With RPBE on rescaled r²SCAN geometries, we obtain for a free-standing 1.18 nm thick (111) film of Mo (Im-3m) (13 atomic layers, with 5.8 N atoms/nm² adsorbed in an ordered layer on the top face, 300 K, current along [10-1]) (remark: not checked against measurements) a ballistic conductance per width of 6.51 G₀/nm, a ballistic conductance per cross-sectional area of 0.424 ×10¹⁵ S/m², a ratio to the bulk's ballistic conductance per area of 0.363, a ratio to the bulk's conductivity (at the same constant relaxation time) of 0.103 and a ratio to the clean film's ballistic conductance (along the same crystal direction) of 0.839.
With transition-state theory on HSE06-D3(BJ)//r²SCAN+rVV10, we obtain for the reaction N-H* + SiCl4 → N-SiCl3* + HCl (first ligand exchange) on β-Si3N4(0001) with 6.0 NH2 and 6.0 NH per nm² (1.50 nm² cell) (remark: r2SCAN+rVV10 missed its lab check on barriers; a lower path may exist) a log10 of the rate of crossing the barrier in s⁻¹ (from the gas at 1 Torr, per free site, 100 °C) of 3.2, a log10 of the rate of crossing the barrier in s⁻¹ (from the gas at 1 Torr, per free site, 200 °C) of 2.7, a log10 of the rate of crossing the barrier in s⁻¹ (from the gas at 1 Torr, per free site, 300 °C) of 2.4 and a log10 of the rate of crossing the barrier in s⁻¹ (from the gas at 1 Torr, per free site, 400 °C) of 2.2.
Calculations on CdTe (F-43m) (in shear on (110) along [001], other stresses relaxed) with r2SCAN meta-GGA yield a true shear stress (at 1.4% shear strain) of 0.28 GPa, a true shear stress (at 3.5% shear strain) of 0.70 GPa, a true shear stress (at 7% shear strain) of 1.41 GPa, a true shear stress (at 10.5% shear strain) of 2.12 GPa, a true shear stress (at 14% shear strain) of 2.83 GPa and a true shear stress (at 17.5% shear strain) of 3.55 GPa.
With harmonic transition-state theory on r²SCAN+rVV10//rev-vdW-DF2, we obtain for the reaction HCOOH* → HCO* + OH* on Ru(0001) precovered with 9.8 O per nm² (1.02 nm² cell) (remark: the same calculation in rev-vdW-DF2 missed its lab check on clean surfaces' barriers; the barrier may be too high, as the path starts above the reactants' lowest state; the layer rearranges into a higher form than its reference, and a lower one may exist) a log10 of the forward rate constant in s⁻¹ (200 °C) of 2.9, a log10 of the forward rate constant in s⁻¹ (300 °C) of 4.5, a log10 of the forward rate constant in s⁻¹ (400 °C) of 5.6 and a log10 of the backward rate constant in s⁻¹ (300 °C, per site at unit coverages) of 8.6.
Calculations on the band of the bend of OH bonded to Si (mixed with the Si-O stretch of OH bonded to Si; motion of the slab's own bonds; the lower in wavenumber of 2 such; one mode per cell) on hydroxylated α-cristobalite SiO$_2$(101) (single silanols, 4.9 OH/nm²) (A$_{cell}$ = 1.6 nm²) with r²SCAN+rVV10 (remark: not checked against measurements) yield an infrared intensity (per cell, field normal to the surface) of 760 km/mol.
With r2SCAN meta-GGA, we obtain for a Zn atom (neighbours O at 1.96, 2.07, 2.14 and 2.16 Å; H at 1.82 Å; nearest metal Zn at 2.96 Å; 1.82 Å from the defect) at two interstitial H from a split H2 (charge 0; as one H on metal and a hydroxyl; the metals nearest to either H are Zn at 1.8 Å, In at 2.0 Å, Zn at 2.5 Å, In at 2.6 Å and In at 2.6 Å) in In-Zn-O in the amorphous phase (In:Zn at. ratio 2:1) (remark: such values missed their lab check; a learned potential made the glass; the sign means little, as η is near 1) a quadrupole coupling C_Q of ⁶⁷Zn of -20.1 MHz and a field-gradient asymmetry η of 0.99.
With DFT (PBEsol), we obtain for the antimony–vacancy pair moving on the carbon sublattice in diamond (carbon) (path: the lowest for long-range travel, charge -1) (remark: depends on the cell's size) a migration barrier of 9.68 eV.
With r²SCAN on r²SCAN+rVV10 geometries, we obtain for the reaction Si-O + H2S → Si-SH + H-O of one molecule with one Si-O bond in organosilicate glass (SiCOH) with one methyl group to each Si (modelled as Si22C22O33H66) (at one 1.62 Å bond picked as typical, with the attacked Si bonded to 3 O and 1 C, and the leaving O to 2 Si at an angle of 148° to the bond) (remark: barely checked against measurements; the glass is a bond-switching model; probably about 0.2 eV too low, to judge by coupled cluster on molecules) a transition-state energy (relative to the free gas and the empty glass) of 1.99 eV and an activation barrier (from the molecule's lowest state beside the bond) of 2.14 eV.